First-principles data

crystal  symmetry  system  method  remark  ΔH_f [eV/atom]
AlMgPdPt  F-43m, no. 216  -  r2SCAN+SOC  doubtful: it includes the strain energy of another functional's geometry  -0.91
Bi₂F₈Ni  C2/m, no. 12  freestanding sheet, 1 monolayer  BEEF-vdW  not the ground state; doubtful: it includes the strain energy of another functional's geometry  -2.21
ordered MoAs₁.₅P₀.₅  P1, no. 1  -  PET-OMat-S (machine-learned potential)  -  -0.25
BiInLaSe₄Tl  P2/m, no. 10  -  r2SCAN meta-GGA  -  -1.03
As₂PdPtY₂  Pmc2₁, no. 26  -  r2SCAN-L  doubtful: it includes the strain energy of another functional's geometry  -1.21
Al₁₀As₃P₅Sb₂  Pm, no. 6  -  r2SCAN-L  doubtful: it includes the strain energy of another functional's geometry  -0.25
MgTaRh2  I4/mmm  -  PET-OMAD-S (machine-learned potential)  -  -0.55
Zr3Zn3N  Fd-3m  -  r2SCAN meta-GGA  -  -0.85
Ca3NiAl3Si2  P-62m  -  BLYP  doubtful: it includes the strain energy of another functional's geometry  -0.53
Ag₂HgI₂S  Cmc2₁, no. 36  -  PET-OMat-S (machine-learned potential)  -  -0.31
LaNbOP  P4/nmm, no. 129  -  SevenNet-l3i5 (machine-learned potential)  -  -1.81
Cr2Ti4TaNbN8  C2/m  -  SevenNet-0 (machine-learned potential)  -  -1.23
K₄Pt₂SeTe₃  Cm, no. 8  -  DFT (PBEsol)  -  -0.80
AlVO4  Cmcm  -  HSE06 hybrid DFT  doubtful: it includes the strain energy of another functional's geometry  -2.73
La4ZnAl2  R-3m  -  HSE06 hybrid DFT  doubtful: it includes the strain energy of another functional's geometry  -0.30
SnTi₃  Cmcm, no. 63  -  MS1  doubtful: it includes the strain energy of another functional's geometry  -0.36
CdZnGe2O6  C2/c  -  BEEF-vdW  doubtful: it includes the strain energy of another functional's geometry  -1.53
Sn8Bi2As3P  Pm  -  r2SCAN meta-GGA  -  0.05
ordered GaSe₀.₇₅S₀.₂₅  Cm, no. 8  -  PET-OMat-S+D3(BJ) (machine-learned potential)  -  -0.59
Ba₃La₄N₄Se₄Sr  P1, no. 1  -  PET-OMat-S (machine-learned potential)  -  -1.61
HgMg₂S₄Zn  P3m1, no. 156  -  r2SCAN+SOC  doubtful: it includes the strain energy of another functional's geometry  -1.13
Ca2AlTaO6  P21/c  -  r2SCAN+rVV10  -  -3.43
Ag2CdSiS3Te  Cm  -  r2SCAN+SOC  doubtful: it includes the strain energy of another functional's geometry  -0.47
LaOSe  Cmce, no. 64  -  vdW-DF2  doubtful: it includes the strain energy of another functional's geometry  -2.74